DFT results

Within DFT (r2SCAN), In substituting for Si in A15 Nb3Si [Pm-3n] (1 in 16) is found to have an a of 5.112 Å, a mean dopant-site bond length (CN = 12) of 2.953 Å and a relative change in volume per atom of 0.846 %.

Within GAM, the (100) surface of Ta4W [I4/m] (3.6 Å film) is found to have a surface energy γ of 3.62 J/m2.